DFT results

low-density non-crystalline InGaZnO₄ (mass density 5.53 g/cm³), In atom (bonded to 6 O at 2.05 to 2.37 Å), no defects, quench #7 | r2SCAN with semicore states (remark: such values missed their lab check, which had only other elements; a learned potential made the glass) | quadrupole coupling C_Q of ¹¹⁵In 251 MHz
amorphous 2:1:1 indium-gallium-zinc oxide, In atom (bonded to 6 O; 3.92 Å from the defect) at an O vacancy holding one H (charge +1; as H on metal; the missing O was bonded to 2 In and 2 Zn; nearest metals Zn at 2.0 Å, In at 2.2 Å, In at 2.2 Å, Zn at 2.5 Å and Zn at 3.5 Å) | r2SCAN meta-GGA (remark: such values missed their lab check, which had only other elements; a learned potential made the glass) | quadrupole coupling C_Q of ¹¹⁵In -241 MHz | field-gradient asymmetry η 0.84